Calculated properties

With DFT-r2SCAN, we obtain for Ag9Zn2Ga (P4/mmm) a DOS within ~0.4 eV of EF of 0.290 states/eV per atom.

Calculations on a (010) slab of Al2InP3 (Cc, no. 9) (11.9 Å thin film) with MACE-MPA-0+D3(BJ) (machine-learned potential) yield a surface energy of 0.97 J m-2.

Calculations on neutral H at an interstitial site (H_i) in InPdCa2 (P4/mmm, no. 123) (32 atoms/cell) with DFT-r2SCAN yield a DOS within ~0.4 eV of EF of 0.481 states/eV per atom.

With rev-vdW-DF2, we obtain for the (100) surface of TaRhCoZn (I-4m2) (8.0 Å film) (remark: doubtful: it includes the strain energy of another functional's geometry) a surface energy of 2.56 J m-2.

Calculations on Sb2Se2Te (R-3m, no. 166) with RS-DDH yield a theoretical largest energy gap near the Fermi level of 0.529 eV and a theoretical HOMO-LUMO gap of 0.529 eV.

With DFT-HSE06, we obtain for a (110) slab of Pb3Se2Te (P2/m, no. 10) (7.6 Å thin film) a surface energy of 0.31 J m-2.

Calculations on a neutral missing Si atom (V_Si) in RuTa2Si2 (C2/m, no. 12) (30-atom supercell, referenced to the pure elements) with BEEF-vdW yield an E_f of 3.13 eV.

Calculations on a (10-10) slab of SnNiLa3 (P6_3/mmc, no. 194) (6.4 Å thin film) with DFT-HSE06 yield an E_vac − EF of 3.12 eV.

With PBEsol+DMFT, we obtain for a neutral missing Co atom (V_Co) in CoIrRu (I4mm, no. 107) (27 atoms/cell) a maximum dynamically screened moment of a d shell in the paramagnetic state of 0.510 μB and a maximum instantaneous local moment of a d shell of 1.592 μB.

With DFT-r2SCAN, we obtain for B substituting for S in Zr5Pb3S (P63/mcm) (1 in 4) a substitutional energy of 1.93 eV.

Calculations on Ga2AlPAs2 (C2/m, no. 12) with DFT-r2SCAN yield a cell volume per atom of 18.0 Å³/atom.

Calculations on AlPt2Mn (P4/mmm, no. 123) with DFT-PBEsol (remark: not the ground state) yield a compression modulus of 195 GPa.